DFT results

Ga₂ScAl₃B₂N₈ (Cm, monoclinic) by MACE-MPA-0 (machine-learned potential) (remark: doubtful: the cell and its end members may not have kept one structure) => energy relative to the composition-weighted average of GaAl₂BN₄ and GaSc₂BN₄ in their Aem2 forms 48.52 meV per atom